Calculated properties

α-Al2O3 in No. 167, Mo_Al, total magnetization (μB): 1 for q = +2, 2 for q = +1 | DD-r²SCAN (remark: such barriers missed their lab check, and real ones can be far lower) | Marcus barrier for hole capture in charge state +1: 0.57 eV
gas-phase dissociative electron attachment e⁻ + InMe3(NCMe) → InMe2(NCMe) + CH3⁻, NCMe: acetonitrile | CCSD(T)//ωB97X-D3(BJ) (remark: not checked against measurements) | 0 K thermochemical threshold energy: 2.78 eV